DFT results

Formula; Symmetry; System; Functional; Surface energy γ [J/m2]
SnGe(110) surface; F-43m, no. 216; SnGe-terminated, with SnGe beneath; r2SCAN; 0.85
BaAuP(0001) surface; P63/mmc, no. 194; terminated by a half-occupied layer of Ba, with AuP beneath; r2SCAN+rVV10; 1.07
copper iron disulfide(110) surface; I-42d, no. 122; CuFeS2-terminated, with CuFeS2 beneath; r2SCAN; 0.67
Ti4CrC5; R-3m; (10-11) surface, ending in half a plane of C over Ti, C, Ti, C and Cr; r2SCAN; 3.30
Ba3Al2S6(11-1) surface; C2/c, no. 15; BaS-terminated, with S beneath; r2SCAN+rVV10; 0.50
V5Se4(20-1) surface; C2/m, no. 12; Se-terminated, with V beneath; r2SCAN; 0.37
Co2AlSi(100) surface; Fm-3m, no. 225; terminated by a half-occupied layer of AlSi, with 2 Co beneath; r2SCAN; 2.75
Cs2NaC6N9(11-20) surface; P63/m, no. 176; N-terminated, with N, 4 C (out of C4N4), 4 N (out of C4N4) and N beneath; r2SCAN; 0.16
LaNi2Sn2; I4/mmm; (103) surface, ending in Ni over Sn; r2SCAN; 0.78
Cs2Li3I5; C2/m; (001) surface, ending in half a plane of Li over I; r2SCAN+rVV10; 0.20
matlockite-type barium chlorofluoride(100) surface; -; terminated by a half-occupied layer of BaClF, with BaClF beneath; r2SCAN; 0.54
Na2TmWO4(PO4); Ibca; (001) surface, ending in 2 O over W; r2SCAN; 0.38
TiNbFe4(110) surface; F-43m, no. 216; terminated by a half-occupied layer of Fe, with TiNbFe2 beneath; r2SCAN; 2.70
Ti3Te; I-4; (110) surface, ending in Ti over Ti and Ti; r2SCAN; 1.09
Cu2InGaSe4(001) surface; I-42m, no. 121; terminated by a half-occupied layer of Cu, with 2 Se beneath; r2SCAN; 0.31
spinel-type Fe2AlO4(111) surface; -; terminated by a half-occupied layer of Fe, with Al beneath; r2SCAN; 1.84
SrCa2YS4(100) surface; P2/m, no. 10; terminated by a half-occupied layer of Ca, with 2 S beneath; r2SCAN; 1.11
Ba3SrF8(102) surface; I4/mmm, no. 139; Ba3SrF8-terminated, with Ba3SrF8 beneath; r2SCAN; 0.52
ErRh2Si2(101) surface; I4/mmm, no. 139; terminated by a half-occupied layer of Er, with Rh beneath; r2SCAN; 2.14
Ca2Pd3In(01-12) surface; R-3m, no. 166; terminated by a half-occupied layer of PdIn, with Ca beneath; r2SCAN; 1.04
HfTi2Pt4Sb4(001) surface; I-42m, no. 121; terminated by a half-occupied layer of HfSb2, with 2 Pt beneath; r2SCAN; 1.70
SrIr4B4(100) surface; P42/n, no. 86; terminated by a half-occupied layer of Sr, with Ir beneath; r2SCAN; 1.51
europium aluminium borate(100) surface; C2, no. 5; O-terminated, with a half-occupied layer of O, AlB, a half-occupied layer of O and O beneath; r2SCAN; 1.29
Sc2C; P-3m1; (01-13) surface, ending in half a plane of Sc over half a plane of C, half a plane of Sc and Sc; r2SCAN; 1.21
Y3Pd; Pnma; (010) surface, ending in Y over YPd; r2SCAN; 1.10
U2Ti(10-10) surface; P6/mmm, no. 191; terminated by a half-occupied layer of Ti, with U beneath; r2SCAN; 2.38
DyCoC(001) surface; P42/mmc, no. 131; terminated by a half-occupied layer of Dy, with CoC beneath; r2SCAN; 2.18
half-Heusler MnNiSb; F-43m; (100) surface, ending in half a plane of Ni over MnSb; r2SCAN; 1.44
Ba2PtZn3(010) surface; Fmmm, no. 69; terminated by a half-occupied layer of BaZn2, with BaPtZn beneath; r2SCAN; 0.73
Ba2Ti3O8(31-1) surface; C2/m, no. 12; O-terminated, with O and Ti beneath; r2SCAN; 0.36
Gd6IrO12(11-20) surface; R-3, no. 148; Gd-terminated, with O beneath; r2SCAN; 1.24
μ-Mo6Fe7(01-12) surface; -; Mo2Fe2-terminated, with Fe, Mo, Fe, Mo, Fe, Mo2Fe2 and MoFe2 beneath; r2SCAN; 2.66